Simulation summary

RbCrSe2 (R3m), 600 K by DFT-r2SCAN → intragrain lattice thermal conductivity along a for a grain size of 100 nm 2.1 W/m·K, intragrain lattice thermal conductivity along b for a grain size of 100 nm 2.1 W/m·K, lattice thermal conductivity along the c axis within a single 100 nm grain 0.92 W/m·K